| formula | symmetry | case | functional | remark | result |
|---|---|---|---|---|---|
| CaTiN2 | P-6m2 | - | PBEsol | - | formation enthalpy -1.03 eV per atom |
| Mg3Cd2O5 | Immm | +3% biaxial strain in the (001) plane | PBEsol | - | hole conductivity effective mass (directional harmonic mean) 1.662 mₑ; total energy per atom referenced to zero strain 15.64 meV/atom; mean in-plane stress σ∥ (positive = tensile) 7.461 GPa |
| GeSi2 | C2/m | - | GFN1-xTB (tight binding) | doubtful: the gap is so narrow that the bands may be crossed or inverted | calculated lowest direct bandgap 0.125 eV |
| Li2NbBiSe6 | R-3 | - | PBE | - | DOS within ~0.2 eV of EF 0.642 states/eV per atom |